Simulation summary

Q: What does r2SCAN with a full core hole give for an O atom (neighbours Zn at 1.88 Å (which has 3 O), Zn at 1.95 Å (5 O), Zn at 2.03 Å (4 O), In at 2.18 Å (5 O)) in amorphous phase of In-Ga-Zn-O with 5:1:6 cation stoichiometry (quenched structure 5, no defects, broadening of 1 eV, energy axis shifted so the ZnO peak matches experiment) (remark: not checked against measurements; a learned potential made the glass)?
A: The peak absorption cross section at the oxygen K edge (1st peak out of 5) is 0.63 Mb, the O K-edge XAS intensity at the top of peak 2 of 5 (as a cross section) is 0.91 Mb, the σ_abs at the 3rd of 5 O K-edge peaks is 0.89 Mb, the O K-edge absorption cross section at the 4th of 5 peaks is 0.47 Mb and the O K-edge absorption cross section at the 5th of 5 peaks is 0.42 Mb.

Q: What does LAK with a full core hole on r2SCAN geometries give for an O atom (neighbours In at 2.03 Å (which has 6 O), In at 2.08 Å (5 O), In at 2.08 Å (6 O)) in amorphous phase of In-Ga-Zn-O with 2:1:3 cation stoichiometry (quenched structure 4, no defects, broadening of 1 eV, energy axis shifted so the ZnO peak matches experiment) (remark: not checked against measurements; a learned potential made the glass)?
A: The peak absorption cross section at the oxygen K edge (1st peak out of 2) is 1.05 Mb and the O K-edge XAS intensity at the top of peak 2 of 2 (as a cross section) is 0.77 Mb.

Task: estimate the r2SCAN with half a core hole result for an O atom (neighbours Zn at 1.88 Å (which has 3 O), Zn at 2.00 Å (4 O), Zn at 2.03 Å (4 O), Zn at 2.06 Å (5 O)) in underdense amorphous InGaZnO4 of density 5.24 g/cm³ (quenched structure 5, no defects, broadening of 1 eV, energy axis shifted so the ZnO peak matches experiment) (remark: not checked against measurements; a learned potential made the glass).
Answer: peak absorption cross section at the oxygen K edge (1st peak out of 4) 0.92 Mb, O K-edge XAS intensity at the top of peak 2 of 4 (as a cross section) 0.91 Mb, σ_abs at the 3rd of 4 O K-edge peaks 1.02 Mb and O K-edge absorption cross section at the 4th of 4 peaks 0.55 Mb

Task: estimate the r2SCAN with a full core hole result for an O atom (neighbours Zn at 1.95 Å (which has 4 O), Zn at 1.96 Å (4 O), Zn at 2.06 Å (4 O), Zn at 2.10 Å (4 O)) in amorphous indium zinc oxide with an atomic In:Zn ratio of 1:5 (quenched structure 2, no defects, broadening of 1 eV, energy axis shifted so the ZnO peak matches experiment) (remark: not checked against measurements; a learned potential made the glass).
Answer: peak absorption cross section at the oxygen K edge (1st peak out of 4) 1.17 Mb, O K-edge XAS intensity at the top of peak 2 of 4 (as a cross section) 1.03 Mb, σ_abs at the 3rd of 4 O K-edge peaks 0.43 Mb and O K-edge absorption cross section at the 4th of 4 peaks 0.42 Mb

Q: What does LAK with a full core hole on r2SCAN geometries give for an O atom (neighbours In at 2.19 Å (which has 5 O), In at 2.21 Å (5 O), In at 2.23 Å (6 O), In at 2.34 Å (5 O)) in amorphous indium zinc oxide with an atomic In:Zn ratio of 5:1 (quenched structure 4, no defects, broadening of 1 eV, energy axis shifted so the ZnO peak matches experiment) (remark: not checked against measurements; a learned potential made the glass)?
A: The peak absorption cross section at the oxygen K edge (1st peak out of 2) is 1.07 Mb and the O K-edge XAS intensity at the top of peak 2 of 2 (as a cross section) is 0.85 Mb.

Task: estimate the LAK with a full core hole on r2SCAN geometries result for an O atom (neighbours Ga at 1.83 Å (which has 4 O), Zn at 1.98 Å (4 O), In at 2.11 Å (5 O)) in amorphous In-Ga-Zn oxide (In:Ga:Zn = 1:1:2) (defect-free, quenched sample 8, 1 eV broadening, energy scale calibrated to ZnO's measured peak) (remark: not checked against measurements; a learned potential made the glass).
Answer: peak absorption cross section at the oxygen K edge (1st peak out of 3) 0.77 Mb, O K-edge XAS intensity at the top of peak 2 of 3 (as a cross section) 0.82 Mb and σ_abs at the 3rd of 3 O K-edge peaks 0.40 Mb

Q: What does LAK with a full core hole on r2SCAN geometries give for an O atom (neighbours Ga at 1.87 Å (which has 4 O), Zn at 2.04 Å (4 O), In at 2.14 Å (5 O), In at 2.38 Å (6 O)) in amorphous In-Ga-Zn oxide (In:Ga:Zn = 2:1:2) (defect-free, quenched sample 5, 1 eV broadening, energy scale calibrated to ZnO's measured peak) (remark: not checked against measurements; a learned potential made the glass)?
A: The oxygen K-shell absorption cross-section σ at the spectrum's only peak is 1.40 Mb.

Task: estimate the LAK with a full core hole on r2SCAN geometries result for an O atom (neighbours Ga at 1.85 Å (which has 5 O), Ga at 1.86 Å (5 O), Zn at 1.99 Å (4 O)) in amorphous gallium zinc oxide with an atomic Ga:Zn ratio of 5:1 (quenched structure 1, no defects, broadening of 1 eV, energy axis shifted so the ZnO peak matches experiment) (remark: not checked against measurements; a learned potential made the glass).
Answer: peak absorption cross section at the oxygen K edge (1st peak out of 4) 0.90 Mb, O K-edge XAS intensity at the top of peak 2 of 4 (as a cross section) 0.85 Mb, σ_abs at the 3rd of 4 O K-edge peaks 0.87 Mb and O K-edge absorption cross section at the 4th of 4 peaks 0.45 Mb

Task: estimate the r2SCAN with half a core hole result for an O atom (neighbours Zn at 2.07 Å (which has 3 O), Zn at 2.07 Å (4 O), Zn at 2.11 Å (5 O), Zn at 2.13 Å (5 O), Zn at 2.32 Å (5 O); 2.67 Å from the defect) at an O vacancy (charge 0; the missing O was bonded to 4 Zn; nearest metals Zn at 1.4 Å, Zn at 1.6 Å, Zn at 1.7 Å, Zn at 2.3 Å and Zn at 3.1 Å) in amorphous indium zinc oxide with an atomic In:Zn ratio of 1:2 (broadened by 1 eV, energy scale aligned to the experimental peak of ZnO) (remark: not checked against measurements; a learned potential made the glass).
Answer: peak absorption cross section at the oxygen K edge (1st peak out of 4) 1.38 Mb, O K-edge XAS intensity at the top of peak 2 of 4 (as a cross section) 0.91 Mb, σ_abs at the 3rd of 4 O K-edge peaks 0.66 Mb and O K-edge absorption cross section at the 4th of 4 peaks 0.52 Mb

Task: estimate the r2SCAN with a full core hole result for an O atom (neighbours Ga at 1.93 Å (which has 5 O), In at 2.07 Å (6 O), In at 2.19 Å (6 O)) in amorphous phase of In-Ga-Zn-O with 3:1:1 cation stoichiometry (quenched structure 7, no defects, broadening of 1 eV, energy axis shifted so the ZnO peak matches experiment) (remark: not checked against measurements; a learned potential made the glass).
Answer: peak absorption cross section at the oxygen K edge (1st peak out of 3) 0.94 Mb, O K-edge XAS intensity at the top of peak 2 of 3 (as a cross section) 0.71 Mb and σ_abs at the 3rd of 3 O K-edge peaks 0.49 Mb

Task: estimate the r2SCAN with a full core hole result for an O atom (neighbours Ga at 1.86 Å (which has 4 O), Zn at 2.07 Å (5 O), Zn at 2.09 Å (4 O), In at 2.25 Å (5 O)) in amorphous In-Ga-Zn oxide (In:Ga:Zn = 1:1:4) (defect-free, quenched sample 5, 1 eV broadening, energy scale calibrated to ZnO's measured peak) (remark: not checked against measurements; a learned potential made the glass).
Answer: peak absorption cross section at the oxygen K edge (1st peak out of 3) 1.02 Mb, O K-edge XAS intensity at the top of peak 2 of 3 (as a cross section) 0.66 Mb and σ_abs at the 3rd of 3 O K-edge peaks 0.36 Mb

Task: estimate the r2SCAN with a full core hole result for an O atom (of a hydroxyl; neighbours Zn at 1.97 Å (which has 4 O), Zn at 2.01 Å (5 O), Zn at 2.05 Å (4 O); H at 0.980 Å; 0.98 Å from the defect) at interstitial H (charge +1; as a hydroxyl; nearest metals Zn at 2.3 Å, Zn at 2.4 Å, Ga at 2.5 Å, Zn at 2.5 Å and Zn at 2.6 Å) in amorphous gallium zinc oxide with an atomic Ga:Zn ratio of 1:2 (broadened by 1 eV, energy scale aligned to the experimental peak of ZnO) (remark: not checked against measurements; a learned potential made the glass).
Answer: peak absorption cross section at the oxygen K edge (1st peak out of 2) 1.47 Mb and O K-edge XAS intensity at the top of peak 2 of 2 (as a cross section) 0.50 Mb

Q: What does r2SCAN with half a core hole give for an O atom (neighbours Zn at 1.98 Å (which has 4 O), Zn at 1.99 Å (4 O), Zn at 2.04 Å (4 O), In at 2.24 Å (5 O)) in amorphous indium zinc oxide with an atomic In:Zn ratio of 1:1 (quenched structure 7, no defects, broadening of 1 eV, energy axis shifted so the ZnO peak matches experiment) (remark: not checked against measurements; a learned potential made the glass)?
A: The peak absorption cross section at the oxygen K edge (1st peak out of 3) is 1.07 Mb, the O K-edge XAS intensity at the top of peak 2 of 3 (as a cross section) is 1.02 Mb and the σ_abs at the 3rd of 3 O K-edge peaks is 0.47 Mb.

Q: What does r2SCAN with a full core hole give for an O atom (neighbours Ga at 1.81 Å (which has 4 O), Ga at 1.87 Å (5 O), In at 2.20 Å (6 O)) in amorphous indium gallium oxide with an atomic In:Ga ratio of 3:1 (quenched structure 5, no defects, broadening of 1 eV, energy axis shifted so the ZnO peak matches experiment) (remark: not checked against measurements; a learned potential made the glass)?
A: The peak absorption cross section at the oxygen K edge (1st peak out of 3) is 1.18 Mb, the O K-edge XAS intensity at the top of peak 2 of 3 (as a cross section) is 0.76 Mb and the σ_abs at the 3rd of 3 O K-edge peaks is 0.77 Mb.

Task: estimate the r2SCAN with half a core hole result for an O atom (of a hydroxyl; neighbours In at 2.09 Å (which has 7 O), In at 2.19 Å (6 O), In at 2.36 Å (6 O); H at 1.006 Å; 1.01 Å from the defect) at interstitial H (charge +1; as a hydroxyl; nearest metals In at 2.3 Å, In at 2.5 Å, In at 2.8 Å, In at 2.8 Å and In at 2.8 Å) in amorphous indium gallium oxide with an atomic In:Ga ratio of 2:1 (broadened by 1 eV, energy scale aligned to the experimental peak of ZnO) (remark: not checked against measurements; a learned potential made the glass).
Answer: peak absorption cross section at the oxygen K edge (1st peak out of 2) 0.67 Mb and O K-edge XAS intensity at the top of peak 2 of 2 (as a cross section) 1.56 Mb

Task: estimate the r2SCAN with a full core hole result for an O atom (neighbours Ga at 1.81 Å (which has 4 O), Ga at 1.84 Å (5 O), Zn at 2.06 Å (4 O); 3.53 Å from the defect) at an O vacancy (charge 0; the missing O was bonded to 2 Ga and 1 Zn; nearest metals Ga at 1.4 Å, Ga at 1.6 Å, Zn at 2.4 Å, Ga at 3.1 Å and Ga at 3.3 Å) in amorphous gallium zinc oxide with an atomic Ga:Zn ratio of 2:1 (broadened by 1 eV, energy scale aligned to the experimental peak of ZnO) (remark: not checked against measurements; a learned potential made the glass).
Answer: peak absorption cross section at the oxygen K edge (1st peak out of 4) 0.98 Mb, O K-edge XAS intensity at the top of peak 2 of 4 (as a cross section) 0.67 Mb, σ_abs at the 3rd of 4 O K-edge peaks 0.57 Mb and O K-edge absorption cross section at the 4th of 4 peaks 0.35 Mb